Calculated properties

formula, symmetry, case, functional, result, experimental value
arsenopyrite-type RuSbS, -, -, r2SCAN, density 7.63 g/cm³; energy above competing phases -40 meV/atom; cohesive energy 4.47 eV/atom, "density 7.76 g/cm³ (arsenopyrite type, 298 K, X-ray density)"
Li3Cu8Se8, P4/mmm, -, r²SCAN+rVV10, density 5.32 g/cm³; energy above competing phases 98 meV/atom; cohesive energy 3.51 eV/atom; states at Fermi level 0.50 per eV per atom, -
epsilon-iron(III) oxide-hydroxide, -, -, PBE, density 4.37 g/cm³; energy above competing phases 42 meV/atom; cohesive energy 4.51 eV/atom, "FeO(OH) (goethite (α), Pnma): density 4264 kg/m³"
antifluorite Li2Te, Fm-3m, -, r2SCAN, density 3.40 g/cm³; energy above competing phases -254 meV/atom; cohesive energy 3.00 eV/atom, "density 3.39 g/cm³ (fluorite, X-ray), cohesive energy 2.97 eV per atom (heats of formation)"
MnTe₆O₁₃, R3̄, -, r²SCAN+U, density 5.77 g/cm³; energy above competing phases -1 meV/atom, -
LiIrO₃, Fddd, -, r2SCAN, density 7.39 g/cm³; cohesive energy 4.63 eV/atom; states at Fermi level 0.09 per eV per atom, -
delafossite CuBO₂, -, -, r2SCAN, density 5.88 g/cm³; energy above competing phases 710 meV/atom; cohesive energy 5.06 eV/atom, -
TiV₂H₆, Immm, spin-restricted, r2SCAN, density 4.47 g/cm³; cohesive energy 3.45 eV/atom; states at Fermi level 0.38 per eV per atom, -
Ca₂IrC₂, Pnma, -, r2SCAN, density 5.79 g/cm³; cohesive energy 5.47 eV/atom; states at Fermi level 0.47 per eV per atom, -
KNb2O3N, Pmm2, -, r²SCAN+rVV10, density 4.62 g/cm³; energy above competing phases 322 meV/atom; cohesive energy 6.08 eV/atom, -
alpha-germanium monotelluride, -, -, r²SCAN+D4, density 5.94 g/cm³; energy above competing phases 20 meV/atom, density 6.19 g/cm³ (298 K)
Na₄BCO₃, P3̄1m, -, PBE, density 2.01 g/cm³; energy above competing phases 242 meV/atom; cohesive energy 4.37 eV/atom, -
LuCoSi, P63/mmc, -, r2SCAN, density 8.99 g/cm³; energy above competing phases 151 meV/atom; cohesive energy 5.14 eV/atom; states at Fermi level 0.76 per eV per atom, -
Bi₂B₃O₆(PO₄), C2, -, r2SCAN, density 5.52 g/cm³; energy above competing phases 28 meV/atom; cohesive energy 5.63 eV/atom, -
mcbirneyite (copper(II) orthovanadate), -, -, r2SCAN, density 4.50 g/cm³, "density 4.5 g/cm³ (mcbirneyite, calculated from X-ray cell)"
GdCo₃Ga₂, P6/mmm, -, r2SCAN, density 8.77 g/cm³; energy above competing phases 82 meV/atom; cohesive energy 4.27 eV/atom; states at Fermi level 0.66 per eV per atom, -
TlCu₂F₇, Imma, -, r²SCAN+rVV10, density 6.00 g/cm³; energy above competing phases 68 meV/atom; cohesive energy 3.55 eV/atom, -
CsHgCl, P6₃/mmc, -, r2SCAN, density 5.54 g/cm³; energy above competing phases 89 meV/atom; cohesive energy 2.22 eV/atom, -
BeMnF₄, I4₁/a, -, r²SCAN+U, density 3.95 g/cm³; energy above competing phases 21 meV/atom, -
CsAg₃O₄, P4/mmm, spin-restricted, r2SCAN, density 5.40 g/cm³; cohesive energy 2.99 eV/atom; states at Fermi level 0.173 per eV per atom, -
K₃₅F₃₇, P1̄, -, r²SCAN+rVV10, density 2.60 g/cm³; energy above competing phases 17 meV/atom; cohesive energy 3.78 eV/atom, -
TmOCl, P4/nmm, -, PBE, density 6.22 g/cm³, -
Y₃O₄Br, Cmcm, -, r²SCAN+rVV10, density 4.98 g/cm³; energy above competing phases 3 meV/atom; cohesive energy 6.91 eV/atom, -
KIrB, P63/mmc, -, r2SCAN, density 7.02 g/cm³; cohesive energy 4.82 eV/atom; states at Fermi level 0.19 per eV per atom, -